Computed values

Within HSE06 on r2SCAN geometries, the O atom (of those within 4 Å) whose 1s level changes most at an O vacancy (charge 0) in InGaZnO4 in a low-density amorphous state at 5.24 g/cm³ (remark: such values missed their lab check; a learned potential made the glass; some sites aren't minima in HSE06; some sites include a lasting rearrangement of the glass) is found to have a mean absolute ¹⁷O NQCC (C_Q) of 33 oxygen sites of 4.27 MHz, a min abs(C_Q) of ¹⁷O over 33 sites of 1.13 MHz, a ¹⁷O NMR quadrupolar coupling magnitude abs(C_Q), highest of 33 sites of 6.33 MHz and a 1σ width of the distribution of oxygen-17 quadrupolar coupling (C_Q) magnitudes over 33 sites of 1.56 MHz. Within HSE06 on r2SCAN geometries, the O atom (of those within 4 Å) whose 1s level changes most at an O vacancy (charge +2) in amorphous InGaO_x (In/Ga = 1/1) (remark: such values missed their lab check; a learned potential made the glass; some sites aren't minima in HSE06; some sites include a lasting rearrangement of the glass) is found to have a mean absolute value of C_Q(O-17) over the 3 sites bonded to 3 In of 5.08 MHz, a ¹⁷O C_Q magnitude (mean of the 9 sites with 3 In and 1 Ga neighbors) of 2.79 MHz, a mean absolute value of C_Q(O-17) over the 3 sites bonded to 4 In of 2.33 MHz and a ¹⁷O C_Q magnitude (mean of the 9 sites with 1 In and 2 Ga neighbors) of 4.72 MHz.